With DFT (LDA), we obtain for Ru2PtNi(010) (space group Cm) (film thickness 8.0 Å) (remark: doubtful: it includes the strain energy of another functional's geometry) an E_surf of 3.06 J/m².

Calculations on AuCdSn2(10-10) (space group P-3m1) (film thickness 11.7 Å) with DFT-PBEsol yield an E_surf of 0.59 J/m².